DFT (LDA) run on W2TiSi2C5 (R3m), Ge replacing C (Ge_C) (site 3 of 5), 1 of 20 replaced finished: electronic density of states near the Fermi level (within about 0.4 eV) = 0.399 states/eV per atom
HISS run on CoPd4Al5 (P4/mmm), (110) surface, 4.2 Å thick film (remark: doubtful) finished: workfunction = 4.81 eV